intermetallic Zr$_{5}$NbZn$_{4}$ [P4/mmm, #123]
functional: r2SCAN
heat of formation: -0.2 eV atom⁻¹

intermetallic LaMg$_{4}$In$_{2}$ [P4$_{2}$/mnm, #136]
functional: r2SCAN
La 5d orbital occupancy per atom: 2.3
occupied La 5d band center relative to the Fermi level: -1.57 eV
La 4f orbital occupancy per atom: 0.1
occupied La 4f band center relative to the Fermi level: -1.12 eV
In 5s orbital occupancy per atom: 1.5
occupied In 5s band center relative to the Fermi level: -5.78 eV